We ran HSE06+D3(BJ) on Bi3SbSe6 (R3m) and found that its energy of formation is -0.4 eV per atom.

We ran DFT-LDA on Ga₃NP₂ (Imm2) and found that its volume is 17 Å³ per atom.

We ran HSE06 hybrid DFT on AuGaO₂ (P6₃/mmc) (remark: without LO-TO splitting) and found that its top optical phonon is 722 cm⁻¹.

When WGe (P2₁3) ([111] axis strained uniaxially by -3%) is calculated with r2SCAN meta-GGA, the lowest optical phonon at the zone centre (negative if imaginary) is 82.98 cm⁻¹.